First-principles data

Within PBEsol+D3(BJ), As1 Ga6 P2 Sb3 in C2/m (on the lattice of In6AsP2Sb3) is found to have a calculated energy gap of 0.00 eV.

Within r2SCAN+D3(BJ), S1 Sc2 in P4/nmm (+1.5% biaxial strain in the (100) plane) is found to have a calculated energy gap of 0.00 eV.